{"compound": "hydrogen interstitial (H_i) in a-In-Ga-Mg-O with In:Ga:Mg = 1:1:1", "system": "154-atom sample no. 1, Fermi level at the conduction band minimum, against ½H2", "method": "HSE06 (relaxed in HSE06)", "remark": "a learned potential made the glass; not checked against measurements", "E_form at the most stable site (q = -1, hydride only for q = -1) [eV]": 0.39}
{"compound": "H interstitial in amorphous In-Si-O (In:Si = 5:1)", "system": "155-atom sample no. 4, Fermi level at the conduction band minimum, against ½H2", "method": "r²SCAN", "remark": "a learned potential made the glass; not checked against measurements", "E_f at the most stable site (q = +1) [eV]": -1.46, "E_form at the most stable site (q = -1, hydride only for q = -1) [eV]": 0.97}